Calculated properties

Task: estimate the TASK result for interstitial H near the a-Hf0.5Zr0.5O2/a-SiO2 interface (4.5 Å deep in the amorphous Hf0.5Zr0.5O2 measured from interface #1, number of bonds: 1 to O for charge +2 e, 1 to Hf and 1 to Zr for charge -2 e) (remark: one site in one model; the glass itself may hold the carrier; its depth differs with its charge; the same calculation in HSE06 missed its lab check).
Answer: thermodynamic transition level ε(-1/-2) relative to the valence band maximum of amorphous Hf0.5Zr0.5O2 4.56 eV